HSE gives ordered CaHf₀.₅Ti₀.₅Sb₂ (No. 10) a volume of 27.1 Å³ per atom. PET-OMat-S (machine-learned potential) predicts that Al₂C (No. 164) has a volume of 15.4 Å³ per atom. LDA (VWN) gives Ti4InO2S (P-6m2) (on the lattice of Ti4InN2S) a density of states within about 0.2 eV of the Fermi level of 0.687 states/eV per atom. GGA-PBEsol predicts that Ge₂Pb₂Si (No. 8) has a mean distance from the Pb site to its 4 nearest neighbours of 2.829 Å. r²SCAN predicts that AsHfNbP (No. 186) has a formation energy of -1.07 eV per atom. GGA-PBEsol predicts that ordered Mg₀.₅Zn₀.₅O (No. 160) (remark: without LO-TO splitting) has a highest zone-center phonon frequency of 542 cm⁻¹. BEEF-vdW gives As₂NbSn₂Ti (No. 99) a calculated band gap of 0.00 eV. HSE gives spinel Fe₂O₄Pb (remark: not the ground state) a bulk modulus of 151 GPa.